First-principles data

r2SCAN ΔSCF gives a Zn atom (neighbours O at 1.89, 1.94 and 2.07 Å; H at 1.71 Å; nearest metal Ga at 2.66 Å; 1.71 Å from the defect) at interstitial H (charge -1; as H on metal; nearest metals Zn at 1.7 Å, In at 1.8 Å, Zn at 2.9 Å, Ga at 3.2 Å and In at 3.4 Å) in non-crystalline InGaZnO4 formed by cooling at 270 kelvin per picosecond (remark: not checked against measurements; a learned potential made the glass; usually not the lowest form at this charge; includes a lasting rearrangement of the glass; without the cell's charged background, about 0.2 eV higher per unit of positive charge) a core-level Zn 2p binding-energy shift (relative to its element's mean in the defect-free film) of 0.60 eV. HSE06-D3(BJ)//r2SCAN+rVV10 gives the reaction OH* + OctSH → C8H17S* + H2O (OctSH = 1-octanethiol) on methyl-functionalized amorphous SiO2 (model of SiOCH) with 2.8 Si-CH3/nm² and 1.4 OH/nm² (slab cell with a surface area of 2.90 nm²) (remark: r2SCAN+rVV10 missed its lab check on barriers; one patch of a glass that a learned potential made; the slab may have a lower form) an activation barrier (from the adsorbed state) of 1.60 eV and a transition-state energy (relative to the separated reactants) of 0.58 eV.